At the r2SCAN level, Ho2Ni2In in P4/mbm shows an interband contribution to ε_2 at 0.5 eV of 78, an interband contribution to ε_2 at 0.75 eV of 60, an interband contribution to ε_2 at 1 eV of 34, an interband contribution to ε_2 at 1.25 eV of 31, an interband contribution to ε_2 at 1.5 eV of 23 and an interband contribution to ε_2 at 2 eV of 19.
According to r2SCAN, PrRu2B2 in Fddd has an interband contribution to ε_2 at 0.5 eV of 46, an interband contribution to ε_2 at 0.75 eV of 30, an interband contribution to ε_2 at 1 eV of 22, an interband contribution to ε_2 at 1.25 eV of 20, an interband contribution to ε_2 at 1.5 eV of 21 and an interband contribution to ε_2 at 2 eV of 24.
According to r2SCAN, La2PdAu in Pmc2_1, orthorhombic has an interband contribution to ε_2 at 3 eV of 8.9 and an interband contribution to ε_2 at 5 eV of 6.3.
According to r2SCAN, Hf4GeC3 in P6_3/mmc, hexagonal has an interband contribution to ε_2 at 0.5 eV of 19, an interband contribution to ε_2 at 0.75 eV of 19, an interband contribution to ε_2 at 1 eV of 22, an interband contribution to ε_2 at 1.25 eV of 23, an interband contribution to ε_2 at 1.5 eV of 22 and an interband contribution to ε_2 at 2 eV of 17.
According to r2SCAN, Ti4Mo2C3P3 in C2/c has an interband contribution to ε_2 at 0.5 eV of 51, an interband contribution to ε_2 at 0.75 eV of 42, an interband contribution to ε_2 at 1 eV of 36, an interband contribution to ε_2 at 1.25 eV of 31, an interband contribution to ε_2 at 1.5 eV of 27 and an interband contribution to ε_2 at 2 eV of 22.
At the r2SCAN level, CePr3Pm2N6 in C2/m, monoclinic shows an interband contribution to ε_2 at 0.5 eV of 4.1, an interband contribution to ε_2 at 0.75 eV of 5.3, an interband contribution to ε_2 at 1 eV of 11, an interband contribution to ε_2 at 1.25 eV of 5.5, an interband contribution to ε_2 at 1.5 eV of 1.8 and an interband contribution to ε_2 at 2 eV of 4.5.
At the r2SCAN level, La2PdAu3Zn4 in P-4m2, tetragonal shows an interband contribution to ε_2 at 3 eV of 5.8 and an interband contribution to ε_2 at 5 eV of 6.6.
According to r2SCAN, SrCo3Si2 in P6/mmm, hexagonal has an interband contribution to ε_2 at 3 eV of 6.8 and an interband contribution to ε_2 at 5 eV of 8.5.
According to r2SCAN, RuCuAl in Cmmm, orthorhombic has an interband contribution to ε_2 at 0.5 eV of 39, an interband contribution to ε_2 at 0.75 eV of 42, an interband contribution to ε_2 at 1 eV of 31, an interband contribution to ε_2 at 1.25 eV of 20, an interband contribution to ε_2 at 1.5 eV of 21 and an interband contribution to ε_2 at 2 eV of 23.
At the r2SCAN level, CaPdGa2Al4 in P4/mmm, tetragonal shows an interband contribution to ε_2 at 3 eV of 22 and an interband contribution to ε_2 at 5 eV of 5.5.
At the r2SCAN level, Sc6OsZn5 in Cmmm shows an interband contribution to ε_2 at 0.5 eV of 48, an interband contribution to ε_2 at 0.75 eV of 19, an interband contribution to ε_2 at 1 eV of 10, an interband contribution to ε_2 at 1.25 eV of 8.6, an interband contribution to ε_2 at 1.5 eV of 11 and an interband contribution to ε_2 at 2 eV of 17.
According to r2SCAN, La3MgPt2AuIn2 in Amm2, orthorhombic has an interband contribution to ε_2 at 3 eV of 10 and an interband contribution to ε_2 at 5 eV of 7.6.
At the r2SCAN level, La2IrPd3Ga4 in P-4m2, tetragonal shows an interband contribution to ε_2 at 3 eV of 7.8 and an interband contribution to ε_2 at 5 eV of 6.6.
At the r2SCAN level, La4PdAl in P2_1/m, monoclinic shows an interband contribution to ε_2 at 3 eV of 10 and an interband contribution to ε_2 at 5 eV of 5.5.
According to r2SCAN, La2In5Ge in Pbam, orthorhombic has an interband contribution to ε_2 at 0.5 eV of 115, an interband contribution to ε_2 at 0.75 eV of 52, an interband contribution to ε_2 at 1 eV of 40, an interband contribution to ε_2 at 1.25 eV of 38, an interband contribution to ε_2 at 1.5 eV of 33 and an interband contribution to ε_2 at 2 eV of 20.
At the r2SCAN level, Y2Ru2Zn in Immm, orthorhombic shows an interband contribution to ε_2 at 3 eV of 16 and an interband contribution to ε_2 at 5 eV of 6.4.
According to r2SCAN, Dy3Ag4Sn4 in Immm has an interband contribution to ε_2 at 0.5 eV of 36, an interband contribution to ε_2 at 0.75 eV of 21, an interband contribution to ε_2 at 1 eV of 15, an interband contribution to ε_2 at 1.25 eV of 16, an interband contribution to ε_2 at 1.5 eV of 22 and an interband contribution to ε_2 at 2 eV of 19.
According to r2SCAN, Ca6Mg5Sn in Cmmm, orthorhombic has an interband contribution to ε_2 at 0.5 eV of 73, an interband contribution to ε_2 at 0.75 eV of 27, an interband contribution to ε_2 at 1 eV of 17, an interband contribution to ε_2 at 1.25 eV of 16, an interband contribution to ε_2 at 1.5 eV of 15 and an interband contribution to ε_2 at 2 eV of 12.
According to r2SCAN, CaNiIn6 in P4/mmm, tetragonal has an interband contribution to ε_2 at 3 eV of 13 and an interband contribution to ε_2 at 5 eV of 4.0.
According to r2SCAN, MoFe4Ni in F-43m, cubic has an interband contribution to ε_2 at 3 eV of 23 and an interband contribution to ε_2 at 5 eV of 8.7.
At the r2SCAN level, ZrPt6Ga in P4/mmm, tetragonal shows an interband contribution to ε_2 at 3 eV of 24 and an interband contribution to ε_2 at 5 eV of 9.9.
According to r2SCAN, CaMg6Zn6 in P6/mmm, hexagonal has an interband contribution to ε_2 at 0.5 eV of 108, an interband contribution to ε_2 at 0.75 eV of 96, an interband contribution to ε_2 at 1 eV of 66, an interband contribution to ε_2 at 1.25 eV of 43, an interband contribution to ε_2 at 1.5 eV of 40 and an interband contribution to ε_2 at 2 eV of 24.
At the r2SCAN level, Cu3Zn4Al in C2/m, monoclinic shows an interband contribution to ε_2 at 0.5 eV of 33, an interband contribution to ε_2 at 0.75 eV of 15, an interband contribution to ε_2 at 1 eV of 12, an interband contribution to ε_2 at 1.25 eV of 12, an interband contribution to ε_2 at 1.5 eV of 21 and an interband contribution to ε_2 at 2 eV of 33.
According to r2SCAN, SrLaIn2 in P2_1/m, monoclinic has an interband contribution to ε_2 at 0.5 eV of 35, an interband contribution to ε_2 at 0.75 eV of 29, an interband contribution to ε_2 at 1 eV of 22, an interband contribution to ε_2 at 1.25 eV of 21, an interband contribution to ε_2 at 1.5 eV of 20 and an interband contribution to ε_2 at 2 eV of 17.